BaCa5HfO8 in Immm / LDA / formation energy referenced to the Fm-3m phases of Ba6HfO8 and Ca6HfO8: 64.11 meV per atom
Ba4Ca2HfO8 in I4/mmm, No. 139 / LDA (remark: doubtful: the cell and its end members may not have kept one structure) / formation energy referenced to the Fm-3m phases of Ba6HfO8 and Ca6HfO8: 126.3 meV per atom